{"formula": "Sc4 Zr5(100) slab", "sg": "I4/mmm", "case": "t_film = 9.5 Å", "xc": "r2SCAN+D3(BJ)+SOC", "workfunction [eV]": 3.17}
{"formula": "Ga2 Ru2 Sc1(100) slab", "sg": "P4/mbm", "case": "t_film = 7.0 Å", "xc": "r2SCAN", "electronic density of states near the Fermi level (within about 0.2 eV) [states/eV per atom]": 0.576}
{"formula": "PdIn2", "sg": "I4/mcm", "xc": "r2SCAN", "electronic density of states near the Fermi level (within about 0.4 eV) [states/eV per atom]": 0.398}
{"formula": "Pb4Sn4Se2Te5S", "sg": "C2/m", "xc": "PET-OMAD-S (machine-learned potential)", "Debye temperature derived from elastic moduli [K]": 191.5}
{"formula": "C4 Mo2 Si1 Zr1(11-20) slab", "sg": "P3m1", "case": "t_film = 3.4 Å", "xc": "HISS+SOC", "valence band maximum below the vacuum level [eV]": 3.69}
{"formula": "Rh3 Te8", "sg": "R-3", "xc": "r2SCAN+rVV10", "electronic density of states near the Fermi level (within about 0.4 eV) [states/eV per atom]": 0.327}
{"formula": "Al1 Ir1 Th1", "sg": "P31m", "case": "substitutional Ni on the Ir site (next to 3 Al and 6 Th), 1 out of 9", "xc": "HSE06", "ΔE_sub [eV]": 1.29}
{"formula": "Mo3 S2 Se6 W1", "sg": "Pm", "case": "neutral missing Se atom (site 1 of 6), supercell size: 24 atoms", "xc": "HSE06", "calculated largest gap near EF [eV]": 0.715, "calculated E_gap (HOMO-LUMO) [eV]": 0.715}